DFT results

formula & symmetry & case & method & remark & defect relaxation volume in charge state -1 at E$_{F}$ = E$_{VBM}$ [Å^3] & defect relaxation volume in charge state -1 at E$_{F}$ = E$_{CBM}$ [Å^3] \\
\hline
alpha-quartz SiO2 & P3221 & Al on Si's site next to Al on Si's site, in its lowest form at each charge & HSE06 hybrid DFT & not checked against measurements & 20.7 & 3.9 \\